DFT results

We ran rev-vdW-DF2 on ZrHBr3 adsorbed on Al-terminated D023-ZrAl3(110) and found that its shortest Zr–Al bond length between adsorbate and surface is 2.96 angstrom, its minimum Zr-Zr bond length between adsorbate and surface is 2.99 angstrom, its shortest Br–Al bond length between adsorbate and surface is 2.55 angstrom, its shortest H–Al bond length between adsorbate and surface is 1.74 angstrom, its d<sub>max</sub>(Zr-Br) within the adsorbate is 2.73 angstrom and its Zr-H bond length of the adsorbed species is 2.00 angstrom.